{"compound": "θ-Ni2Si", "space_group": "P63/mmc", "experimental value": "Ni2Si (orthorhombic, Pnma): formation enthalpy = -34.1 kcal/mol (298 K)", "method": "r2SCAN", "formation energy from the elements [eV atom⁻¹]": -0.5}
{"compound": "L12 Pt3Ag", "space_group": "Pm-3m, No. 221", "system": "(111) face", "method": "r2SCAN", "specific surface energy [J/m^2]": 1.4}
{"compound": "monoclinic La5Te7", "space_group": "C2/m, No. 12", "system": "(101) face", "method": "r2SCAN+rVV10", "specific surface energy [J/m^2]": 0.5}
{"compound": "rhombohedral U2GaAl3", "space_group": "R-3m, No. 166", "method": "r2SCAN", "current spin polarization P (majority minus minority) [%]": 0.00, "min. plasma freq. over all directions [eV]": 2.31, "largest principal value of the plasma frequency tensor [eV]": 2.35, "ρλ [10⁻¹⁶ Ω m²]": 22.0, "(ρλ)_min (best transport axis) [10⁻¹⁶ Ω m²]": 21.8, "(ρλ)_max (worst axis) [10⁻¹⁶ Ω m²]": 22.2}